Simulation summary

Calculations on the Y-Sc-Zr compound YSc4Zr (Amm2, #38) with DFT (r2SCAN) yield a shear elastic modulus of 33.8 GPa, a Young's modulus (Y) of 84.7 GPa, a Poisson ratio (ν) of 0.25, a ρ of 3.86 g/cm3, a bulk modulus of 57.3 GPa and a universal anisotropy index A^U of 0.08.
With DFT (r2SCAN), we obtain for the Eu-Zn compound EuZn11 (I41/amd, #141) a shear elastic modulus of 60.2 GPa, a Young's modulus (Y) of 146 GPa, a Poisson ratio (ν) of 0.22, a ρ of 7.73 g/cm3, a bulk modulus of 86.1 GPa and a universal anisotropy index A^U of 0.03.